Calculated properties

With DFT-PBEsol, we obtain for Au6In5Bi (R32, rhombohedral) (remark: doubtful) a ΔE_mix vs. P63/mmc AuBi and P63/mmc AuIn of -1.594 meV atom⁻¹.